Calculated properties

When Sr4H7 (strontium hydride) in Pm is calculated with r2SCAN (remark: the magnetic order is undecided), the net magnetic moment μ is 0.09 μB/atom.

We ran r2SCAN+U on Li2Fe2Si3O10 in P1 and found that its net magnetic moment μ is 0.00 μB/atom.

When CaMg5 in P-62m is calculated with r2SCAN, the net magnetic moment μ is 0.00 μB/atom.

We ran r2SCAN on Ni3Ir8 in C2/m (remark: the magnetic order is undecided) and found that its net magnetic moment μ is 0.26 μB/atom.

When Ni3Zn4 in P63/m is calculated with r2SCAN, the net magnetic moment μ is 0.00 μB/atom.

When intermetallic Sc3Tc in P6_3/mmc is calculated with r2SCAN, the net magnetic moment μ is 0.00 μB/atom.

We ran r2SCAN+rVV10 on BaYAgTe3 in Cmcm and found that its net magnetic moment μ is 0.00 μB/atom.

When Mn3CoRh2As3 in Amm2 is calculated with r2SCAN, the net magnetic moment μ is 1.15 μB/atom.

When Ba2PCl in R-3m is calculated with r2SCAN, the net magnetic moment μ is 0.00 μB/atom.

We ran r2SCAN on MgAl2Se2S2 in R-3m and found that its net magnetic moment μ is 0.00 μB/atom.

When double perovskite NaBa2IO6 is calculated with r2SCAN, the net magnetic moment μ is 0.00 μB/atom.

When CdZnS2 (cadmium zinc sulfide) in P-4m2 is calculated with HSE06, the net magnetic moment μ is 0.00 μB/atom.